WSiC₂ in P3m1; PET-OMat-S (machine-learned potential); elastic modulus C44: 41.29 GPa; Poisson's ratio from the Hill-averaged bulk and shear moduli: 0.349; aggregate compressional wave velocity VP: 6.152 km s⁻¹; polycrystalline transverse sound velocity: 2.966 km s⁻¹; θD from the mean sound velocity: 437.4 K
Hg4ZnS5 in I-4m2; PET-MAD-S 1.6 (machine-learned potential); elastic modulus C44: 25.20 GPa
Ti4S7Se in R3m; PBE (remark: doubtful); elastic modulus C44: 24.54 GPa; Poisson's ratio from the Hill-averaged bulk and shear moduli: 0.247; aggregate compressional wave velocity VP: 4.814 km s⁻¹; polycrystalline transverse sound velocity: 2.788 km s⁻¹; θD from the mean sound velocity: 338.5 K
InAlNSb in R3m; PET-MAD-S 1.6 (machine-learned potential); elastic modulus C44: 23.72 GPa; Poisson's ratio from the Hill-averaged bulk and shear moduli: 0.332; aggregate compressional wave velocity VP: 4.395 km s⁻¹; polycrystalline transverse sound velocity: 2.203 km s⁻¹; θD from the mean sound velocity: 264.3 K
TiMoN₂ in P3̄m1; PET-OMAD-S (machine-learned potential); elastic modulus C44: 209.6 GPa; Poisson's ratio from the Hill-averaged bulk and shear moduli: 0.244; aggregate compressional wave velocity VP: 8.652 km s⁻¹; polycrystalline transverse sound velocity: 5.035 km s⁻¹; θD from the mean sound velocity: 782.1 K
gray antimony (Sb); MACE-MPA-0 (machine-learned potential); elastic modulus C44: 15.13 GPa [measured: C44 = 39.3 GPa (single crystal, 295 K)]
Cd₃ZnSSe₃ in R3m; Stillinger-Weber (force field); elastic modulus C44: 31.16 GPa; Poisson's ratio from the Hill-averaged bulk and shear moduli: 0.264; aggregate compressional wave velocity VP: 4.372 km s⁻¹; polycrystalline transverse sound velocity: 2.478 km s⁻¹; θD from the mean sound velocity: 278.1 K
W6CoPt in P4/mmm; MACE-MPA-0 (machine-learned potential); elastic modulus C44: 90.14 GPa; Poisson's ratio from the Hill-averaged bulk and shear moduli: 0.388; aggregate compressional wave velocity VP: 4.319 km s⁻¹; polycrystalline transverse sound velocity: 1.849 km s⁻¹; θD from the mean sound velocity: 251.5 K
Mn₆RuPd in P6̄m2; MACE-MPA-0 (machine-learned potential); elastic modulus C44: 57.01 GPa
Bi₆Te₅Se in P3m1; PET-OMAD-S+D3(BJ) (machine-learned potential); elastic modulus C44: 39.00 GPa
CdZnS₂ in P3m1; Stillinger-Weber (force field); elastic modulus C44: 31.84 GPa
Ta2VN3 in P-6; MACE-MPA-0 (machine-learned potential); elastic modulus C44: 76.49 GPa; Poisson's ratio from the Hill-averaged bulk and shear moduli: 0.372; aggregate compressional wave velocity VP: 5.276 km s⁻¹; polycrystalline transverse sound velocity: 2.382 km s⁻¹; θD from the mean sound velocity: 365.4 K